At the r2SCAN level, N substituting for O (site 4 of 4) in Mg4Zn3O7 in C2/m (1 in 21) shows a total magnetization of the cell of 1 μ_B and a maximum local spin moment of 0.388 μ_B. According to PBEsol, Pb substituting for Al in wurtzite AlN in P63mc (under +1% of biaxial strain in the (0001) plane, 4.17% Pb) has a total magnetization of the cell of 0.998 μ_B and a maximum local spin moment of 0.158 μ_B. According to PW91, nitrogen at the oxygen position (site 6 of 8) in HfZr2TiO8 in Pm (on 1 of 16 sublattice sites) (remark: doubtful) has a total magnetization of the cell of 1 μ_B and a maximum local spin moment of 0.689 μ_B. At the r2SCAN+D3(BJ) level, a neutral tungsten vacancy (site 2 of 2) in W3MoSe8 in P-6m2 (36 atoms/cell) (remark: doubtful) shows a total magnetization of the cell of 0.000 μ_B. At the r2SCAN level, a neutral N vacancy in Al6C3N2 in R-3m (33-atom cell) (remark: doubtful) shows a total magnetization of the cell of 0.125 μ_B and a maximum local spin moment of 0.010 μ_B. According to PBE+D3(BJ), a neutral Cd vacancy in CdZn3S2Se2 in P3m1 (32-atom cell) (remark: doubtful) has a total magnetization of the cell of 0.485 μ_B and a maximum local spin moment of 0.155 μ_B. According to PBEsol, cadmium at the bismuth position in a sheet of BiSbSeTe2 (on 1 of 4 sublattice sites) (remark: doubtful) has a total magnetization of the cell of 0.094 μ_B and a maximum local spin moment of 0.018 μ_B. According to PBEsol+D3, a neutral nitrogen vacancy (site 2 of 3) in AlB5N3P3 in Cm (36 atoms/cell) (remark: doubtful: the moment doesn't fit the electron count, so bands are partly filled on this k-mesh) has a total magnetization of the cell of 0.830 μ_B and a maximum local spin moment of 0.144 μ_B.